Q: What does Stillinger-Weber (force field) give for Zn3S2Se (space group #186)?
A: The energy relative to the P3m1 order with 33% unlike pairs is -0.026 meV/atom.

Task: estimate the DFT-PBE result for Zr5C3Si2 (space group #166) (at a pressure of 3 GPa) (remark: doubtful: the average over energy may be far from the value at the Fermi level itself, and can even change the other way).
Answer: density of states within about 0.2 eV of the Fermi level 0.279 states/eV per atom

Task: estimate the DFT-PBEsol result for BiCa4As (space group #107).
Answer: energy of formation -0.9 eV/atom

Q: What does DFT-PBEsol give for SnHf2Pb3O9 (space group #6) (in the unit cell of Pb3Ti2SnO9) (remark: doubtful)?
A: The mean electron mass is 0.29 m_e.